DFT results

At the PBE level, ZrNiGa in P-62m, no. 189 shows a shear modulus of 75 GPa and a Young's modulus of 191 GPa.